Computed values

Q: What does transition-state theory on optB88-vdW//r2SCAN+rVV10 give for the reaction RuO4 → RuO4* (in which the surface's Si-N bond parts) at a full inhibitor layer of acetylacetone (enol) (bound by Hacac + NH2* → C5H7O2* + NH3; 3.4 per nm²), less one molecule per cell, on a-Si₃N₄ with 4.3 NH₂/nm² and 4.3 NH/nm² (1.16 nm² cell, gas at 10 Pa) (remark: not checked against measurements; from a constrained structure, not a true saddle; its edge-sharing tetrahedra may be unusually reactive; one patch of a glass that a learned potential made; other bonds change too; the slab has a lower form; with estimated vibrations)?
A: The log10(k/s⁻¹) from the adsorbed state at 250 °C is -29.5.

Q: What does HSE06 on r2SCAN+rVV10 geometries give for the 180° domain wall on (100) in tetragonal BaTiO3 (at -1% biaxial strain across the polar axis) (remark: not checked against measurements)?
A: The calculated band gap (of a single domain, on the supercell's k-mesh) is 3.39 eV, the calculated band gap (with the walls, on the supercell's k-mesh) is 3.37 eV, the valence band maximum relative to that of a single domain is 0.00 eV and the conduction band edge energy referenced to the single-domain conduction band edge is -0.01 eV.

Task: estimate the a mean-field microkinetic model on rev-vdW-DF2 (worse than guessing on published processes) result for thermal ALD of NiSi2 on Si-terminated NiSi2(111) from Ni(iPr-dad)2, then SiH2Cl2 (doses: 10 Pa for 2 s then 100 Pa for 10 s, with 5 s purges, iPr-dad: 1,4-diisopropyl-1,4-diazabutadiene) (remark: this model missed its lab check; growth from the precursor alone may be false; the model has no sink for the precursor's carbon, so any that stays limits growth; some by-products' volatility is assumed; saturation is unsure, as dense layers rebuild the surface; no growth of NiSi2, with solid C favoured; that may be false, as this functional puts deposition too far uphill; not yet steady).
Answer: net growth per cycle (GPC) of Ni at 300 °C 0.097 atoms/nm² and net growth per cycle (GPC) of Si at 300 °C 0.20 atoms/nm²

Task: estimate the B2GP-PLYP-D3(BJ)//ωB97X-D3(BJ) result for dissociative ionization of gaseous Si₃H₈ by electron impact to give Si₂H₅ + SiH₃⁺ + 2 e⁻ (remark: not checked against measurements).
Answer: thermochemical reaction threshold ΔE(0 K) 11.17 eV